First-principles data

SrSbSe2H, sheet, on the lattice of SrSbSe2F / DFT (PBEsol) / geometric thickness (center to center of the outermost atoms): 11.00 Å / mean H-site bond distance (CN = 4): 2.468 Å
Pb3GeSSe7, 2D slab / DFT (PBEsol) (remark: doubtful) / geometric thickness (center to center of the outermost atoms): 3.581 Å
MoS3, sheet, +1.5% uniaxial strain along a shortest lattice vector, other dimensions held / DFT (PBE) (remark: doubtful: the cell may not be fully relaxed) / geometric thickness (center to center of the outermost atoms): 6.962 Å
H2MnO2, 2D slab, -1% in-plane biaxial strain / DFT (PBEsol) / geometric thickness (center to center of the outermost atoms): 4.086 Å / minimum first-shell distance around Mn: 2.162 Å / maximum first-shell bond length around manganese: 2.162 Å
CaH2O2, 2D slab / DFT (PBE) / geometric thickness (center to center of the outermost atoms): 4.217 Å / unit cell dimension a: 3.630 Å / mean Ca-site bond distance (CN = 6): 2.386 Å
HfZrVSe6, sheet, +2% biaxial strain in its plane / DFT (PBEsol) (remark: doubtful) / geometric thickness (center to center of the outermost atoms): 10.44 Å / maximum first-shell bond length around selenium: 2.988 Å
CrMoO6, 2D slab / DFT (LDA) / geometric thickness (center to center of the outermost atoms): 6.146 Å / unit cell dimension a: 3.582 Å / cell length b: 3.604 Å / mean Cr-site bond distance (CN = 5): 1.775 Å
AuBr (gold(I) bromide), 2D slab, in-plane uniaxial ε = +6%, ⊥ shortest lattice translation, other dimensions kept constant / DFT (PBEsol) / geometric thickness (center to center of the outermost atoms): 3.944 Å
GaS (gallium(II) sulfide), 2D slab, in-plane uniaxial ε = -0.75%, ⊥ shortest lattice translation / DFT (PBEsol) / geometric thickness (center to center of the outermost atoms): 4.623 Å / maximum first-shell bond length around gallium: 2.434 Å / in-plane transverse strain: 0.215 %
ordered H2Mg0.5Cd0.5O2, 2D slab, +1% in-plane biaxial strain / DFT (r2SCAN) / geometric thickness (center to center of the outermost atoms): 4.088 Å / minimum first-shell distance around O: 0.961 Å / maximum first-shell bond length around oxygen: 0.962 Å
WReO6, 2D slab, +1% in-plane biaxial strain / DFT (PBEsol) / geometric thickness (center to center of the outermost atoms): 6.197 Å / maximum first-shell bond length around oxygen: 1.971 Å
Al2SeS, sheet / DFT (PBEsol) / geometric thickness (center to center of the outermost atoms): 4.842 Å / unit cell dimension a: 3.632 Å / mean Al-site bond distance (CN = 4): 2.433 Å
CaH4ZnO4, 2D slab, -0.5% in-plane biaxial strain / DFT (PBE) / geometric thickness (center to center of the outermost atoms): 4.141 Å / minimum first-shell distance around H: 0.968 Å / maximum first-shell bond length around hydrogen: 0.969 Å
CdH2O2, 2D slab / DFT (PBE) / geometric thickness (center to center of the outermost atoms): 4.142 Å / unit cell dimension a: 3.581 Å / mean Cd-site bond distance (CN = 6): 2.342 Å